{"formula": "Mg-doped t-ZrO2 (P42/nmc) with 3.12% cation substitution, 1.56% charge-compensating and 3.12% uncompensated O vacancies per O site", "case": "fully relaxed, single Zr31MgO61 SQS", "xc": "r²SCAN+rVV10", "ECN(Mg)": 5.1, "average bond length of Mg [angstrom]": 2.100, "ECN(Zr)": 6.5, "average bond length of Zr [angstrom]": 2.153, "ECN(O)": 3.4, "average bond length of O [angstrom]": 2.152}